{"compound": "tetragonal MnNi₁₂Si₃", "space_group": "P4/mmm", "method": "r²SCAN", "number of electrons in occupied 3d states per Mn atom": 5.7, "centre of gravity of the occupied Mn 3d states with respect to the Fermi energy [eV]": -2.67, "number of electrons in occupied 3d states per Ni atom": 8.8, "centre of gravity of the occupied Ni 3d states with respect to the Fermi energy [eV]": -2.25, "number of electrons in occupied 3p states per Si atom": 3.0, "centre of gravity of the occupied Si 3p states with respect to the Fermi energy [eV]": -5.12}
{"compound": "BaZn3Sn4O12", "space_group": "Im-3", "method": "r²SCAN", "number of electrons in occupied 5p states per Ba atom": 5.9, "mean energy of the filled barium 5p states measured from the valence band edge [eV]": -10.07, "number of electrons in occupied 3d states per Zn atom": 9.9, "mean energy of the filled zinc 3d states measured from the valence band edge [eV]": -4.47, "number of electrons in occupied 5s states per Sn atom": 0.6, "mean energy of the filled tin 5s states measured from the valence band edge [eV]": -6.65}
{"compound": "tetragonal Cu₄TeSeS₂", "space_group": "I-4", "method": "r²SCAN", "number of electrons in occupied 4p states per Se atom": 4.8, "centre of gravity of the occupied Se 4p states with respect to the Fermi energy [eV]": -3.13, "number of electrons in occupied 3p states per S atom": 4.9, "centre of gravity of the occupied S 3p states with respect to the Fermi energy [eV]": -3.71}
{"compound": "orthorhombic Hf₄AuAl₃", "space_group": "Pmm2", "method": "r²SCAN", "number of electrons in occupied 5d states per Hf atom": 3.1, "centre of gravity of the occupied Hf 5d states with respect to the Fermi energy [eV]": -1.81, "number of electrons in occupied 5d states per Au atom": 9.5, "centre of gravity of the occupied Au 5d states with respect to the Fermi energy [eV]": -5.56, "number of electrons in occupied 3p states per Al atom": 2.4, "centre of gravity of the occupied Al 3p states with respect to the Fermi energy [eV]": -2.88}